Simulation summary

compound	symmetry	functional	volume [Å³/atom]
Co₂Pt₂CuRu₂	Pm	SevenNet-l3i5 (machine-learned potential)	14
MgCrRh₄Ga₂	P4/mmm	HSE06 hybrid DFT	14
Sc₆Pd₂Ga₃Sn	I4mm	MACE-MPA-0 (machine-learned potential)	19
LuNiGa2	Cmcm	DFT (PBEsol)	16